According to EAM (force field), tetragonal ZrPt6Ag (P4/mmm, No. 123) ((001) biaxial strain, ε = +1.2%) has a strain-induced change in total energy of 1.260 meV atom⁻¹ and a mean in-plane stress (negative in compression) of 0.984 GPa.

At the HSE06 level, beta-HgS (F-43m) (+1.5% biaxial strain in the (001) plane, other dimensions held) (remark: doubtful: the k-mesh, or the interpolation on it, may be too coarse) shows a strain-induced change in total energy of 5.022 meV atom⁻¹ and a mean in-plane stress (negative in compression) of 1.866 GPa.

At the LDA level, wurtzite indium arsenide (under uniaxial strain of +3% in the [0001] direction) shows a strain-induced change in total energy of 7.654 meV atom⁻¹ and a tension-positive uniaxial stress of 2.934 GPa.

According to PET-MAD-S 1.6 (machine-learned potential), orthorhombic WGeO4 (Pnna, No. 52) ((001) biaxial strain, ε = -2%) has a strain-induced change in total energy of 5.732 meV atom⁻¹ and a mean in-plane stress (negative in compression) of -3.582 GPa.